First-principles data

Compound & Symmetry & System & Method & Remark & Result \\
\hline
TiCo$_{6}$Ge$_{6}$ & No. 191 & - & HSE06 & - & DOS within ~0.4 eV of E$_{F}$ 0.294 states/eV per atom \\
ReNb2WSe8 & P-6m2 & - & LDA & - & DOS within ~0.4 eV of E$_{F}$ 0.551 states/eV per atom \\
Ir3NiSi2 & Ibam & - & HSE06 & - & DOS within ~0.4 eV of E$_{F}$ 0.374 states/eV per atom \\
SnSeTe & No. 1 & on the lattice of WSeTe & LDA & - & DOS within ~0.4 eV of E$_{F}$ 0.421 states/eV per atom \\
La$_{4}$PdAuSn$_{8}$ & No. 8 & - & PBEsol & - & DOS within ~0.4 eV of E$_{F}$ 0.397 states/eV per atom \\
ScCoBC & No. 25 & - & HSE06 & - & DOS within ~0.4 eV of E$_{F}$ 0.318 states/eV per atom \\
Pt5SSe4Te5 & P3m1 & +0.5% biaxial strain in the (0001) plane & LDA & - & DOS within ~0.4 eV of E$_{F}$ 0.372 states/eV per atom \\
LaFeSnN & No. 129 & no spin & SOGGA11 & - & DOS within ~0.4 eV of E$_{F}$ 1.078 states/eV per atom \\
La$_{2}$SbSe & No. 227 & +1.2% biaxial strain in the (001) plane & r²SCAN & - & DOS within ~0.4 eV of E$_{F}$ 0.458 states/eV per atom; energy difference ΔE with respect to the unstrained lattice 4.413 meV per atom; direction-averaged in-plane stress σ$_{ip}$ (positive for tension) 1.787 GPa \\
W$_{5}$MoN$_{6}$ & No. 156 & -2% biaxial strain in the (0001) plane & BEEF-vdW & - & DOS within ~0.4 eV of E$_{F}$ 0.671 states/eV per atom; energy difference ΔE with respect to the unstrained lattice 13.88 meV per atom; direction-averaged in-plane stress σ$_{ip}$ (positive for tension) -9.496 GPa \\
UAuSb$_{2}$ & No. 129 & - & rVV10 & - & DOS within ~0.4 eV of E$_{F}$ 1.341 states/eV per atom; largest single-site spin moment (m$_{max}$) 2.252 μ_B \\
HfNbCrN$_{3}$ & No. 12 & - & HSE12s & not the ground state & DOS within ~0.4 eV of E$_{F}$ 0.216 states/eV per atom; spin polarization near E$_{F}$ 13.84 %; largest single-site spin moment (m$_{max}$) 3.225 μ_B \\
Zr$_{3}$TaGa$_{2}$C$_{2}$ & No. 164 & - & OFR2 & - & DOS within ~0.4 eV of E$_{F}$ 0.344 states/eV per atom \\
HfSnSe$_{2}$Te$_{2}$ & No. 6 & -2% biaxial strain in the (001) plane & r2SCAN+D3(BJ) & - & DOS within ~0.4 eV of E$_{F}$ 0.241 states/eV per atom; energy difference ΔE with respect to the unstrained lattice 8.046 meV per atom; direction-averaged in-plane stress σ$_{ip}$ (positive for tension) -2.281 GPa \\
In$_{2}$AsP & No. 129 & - & HSE06 & - & DOS within ~0.4 eV of E$_{F}$ 0.411 states/eV per atom \\
Ca$_{3}$W$_{2}$N$_{6}$ & No. 139 & +2% biaxial strain in the (001) plane & HSE06 & - & DOS within ~0.4 eV of E$_{F}$ 0.049 states/eV per atom \\